Computed values

La on Al's site next to interstitial O in α-Al2O3 (space group R-3c) (charge +1, spin 1/2, about C1 symmetry, nucleus: O with 4 Al at 1.82 to 1.99 Å, 2.96 Å from the atom with the most spin) was studied in r2SCAN on HSE06 geometries, where its ¹⁷O quadrupole coupling constant equals 2.53 MHz and its net spin within the atom's Voronoi cell equals 0.012 electrons.